formula, space group, case, theory, remark, result
TaMo3S8, No. 44, -, GFN1-xTB (tight binding), -, DOS near EF (about ±0.4 eV) 0.295 states/eV per atom; Hill-averaged shear modulus GH 25.55 GPa; Hill Young's modulus EH 66.53 GPa
Ga4NAs2Sb, No. 25, "Pb(Ga) defect (next to 2 N), 1/16 substitution", DFT-r2SCAN, -, DOS near EF (about ±0.4 eV) 0.084 states/eV per atom
pyrite-type AuSb2, -, "Ga(Au) defect, 1/8 substitution", DFT-r2SCAN, -, DOS near EF (about ±0.4 eV) 0.359 states/eV per atom
CaCu5-type YNi5, -, "Fe(Ni) defect (6-fold site), 10% Fe-doped", DFT-PBEsol, -, DOS near EF (about ±0.4 eV) 1.127 states/eV per atom; spin polarization ratio near the Fermi energy -35.50 %; net spin magnetic moment per cell 5.058 Bohr magnetons; maximum spin magnetic moment on a single atom 2.496 Bohr magnetons
B2 YAu, Pm-3m, -, DFT-PBE, -, DOS near EF (about ±0.4 eV) 0.674 states/eV per atom
Pt2SSe3, Pm, "Sb substituting for Pt (next to 2 S and 4 Se), 25% Sb", DFT (LDA), -, DOS near EF (about ±0.4 eV) 0.359 states/eV per atom
gray tin (Sn), -, -, DFT-PBE, -, DOS near EF (about ±0.4 eV) 0.099 states/eV per atom
ZrTiSi4, No. 38, "Sb(Si) defect (site 4 of 4), 1/20 substitution", DFT-r2SCAN, -, DOS near EF (about ±0.4 eV) 0.293 states/eV per atom
NbWS2Se2, Pmm2, -, AM05, doubtful, DOS near EF (about ±0.4 eV) 0.448 states/eV per atom
YSc5N6, No. 164, -, optB86b-vdW, -, DOS near EF (about ±0.4 eV) 0.035 states/eV per atom
Ge5Si2C, No. 156, "neutral Ge(C) defect, -0.5% biaxial strain in the (0001) plane of the ordered structure, 32-atom supercell", DFT (LDA), -, DOS near EF (about ±0.4 eV) 0.102 states/eV per atom
TaWMo3P5, P3m1, -, DFT (LDA), -, DOS near EF (about ±0.4 eV) 0.413 states/eV per atom
WTaO4, No. 113, -, DFT-PBE, -, DOS near EF (about ±0.4 eV) 0.383 states/eV per atom
C15b ZrNi5, -, "neutral Ni(Zr) defect, simulation box of 24 atoms", r2SCAN+rVV10, doubtful, DOS near EF (about ±0.4 eV) 1.027 states/eV per atom; spin polarization ratio near the Fermi energy -57.32 %
CoPd2NiGe4, No. 6, "Ga(Ge) defect (site 1 of 4), 6.25% Ga-doped", DFT-PBEsol, -, DOS near EF (about ±0.4 eV) 0.332 states/eV per atom
PdRu3, Imm2, -, DFT-PBEsol, -, DOS near EF (about ±0.4 eV) 1.091 states/eV per atom; Drude plasma energy ħω_p averaged over directions 5.902 eV; directionally averaged resistivity–mean free path product 6.492 10⁻¹⁶ Ω m²; mixing energy relative to Ru and Pd in the P63/mmc structure 159.8 meV atom⁻¹
NiAl, P4/mmm, "Fe substituting for Ni, under -1% of biaxial strain in the (001) plane, 25% Fe", DFT (LDA), -, DOS near EF (about ±0.4 eV) 0.534 states/eV per atom; spin polarization ratio near the Fermi energy 8.41 %; net spin magnetic moment per cell 0.552 Bohr magnetons; maximum spin magnetic moment on a single atom 0.505 Bohr magnetons
Zn2La, Fd-3m, "neutral Zn vacancy, 24-atom cell", LAK, -, DOS near EF (about ±0.4 eV) 0.569 states/eV per atom
MoVS4, P-6m2, "I substituting for S (next to 3 Mo), 1 in 16", PBE+D3(BJ), -, DOS near EF (about ±0.4 eV) 0.359 states/eV per atom; spin polarization ratio near the Fermi energy -11.04 %; net spin magnetic moment per cell 1.134 Bohr magnetons; maximum spin magnetic moment on a single atom 0.265 Bohr magnetons
alpha-SnO, No. 129, biaxially strained by +0.5% in the (001) plane, vdW-DF-cx, -, DOS near EF (about ±0.4 eV) 0.039 states/eV per atom
VW2NbS8, No. 25, -, PBE+D3(BJ), -, DOS near EF (about ±0.4 eV) 0.333 states/eV per atom; spin polarization ratio near the Fermi energy -10.96 %; maximum spin magnetic moment on a single atom 0.568 Bohr magnetons
Hf2ZrN2, R-3m, "Ti substituting for Zr, 14.3% Ti", DFT-PBE, -, DOS near EF (about ±0.4 eV) 0.442 states/eV per atom
MgLi2In, No. 139, -, revTPSS, -, DOS near EF (about ±0.4 eV) 0.309 states/eV per atom
Fe4Co, No. 87, -, DFT-PBE, -, DOS near EF (about ±0.4 eV) 0.697 states/eV per atom; spin polarization ratio near the Fermi energy -1.61 %; maximum spin magnetic moment on a single atom 2.550 Bohr magnetons